DFT results

* Ga2B2NP3 (No. 156): TASK density of electronic states g(E) within roughly 0.2 eV on either side of the Fermi level 0.065 states/eV per atom
* Au5Cu (No. 10): DFT (PBEsol) density of electronic states g(E) within roughly 0.2 eV on either side of the Fermi level 0.277 states/eV per atom
* MoVB2 (No. 9): r2SCAN+rVV10 density of electronic states g(E) within roughly 0.4 eV on either side of the Fermi level 0.432 states/eV per atom
* ZnCd5S2Te4 (No. 156): HSE06 hybrid DFT calculated minimum direct band gap 1.040 eV